When CdHgSe2 (P3m1) is calculated with PBEsol, the bulk modulus is 52 GPa.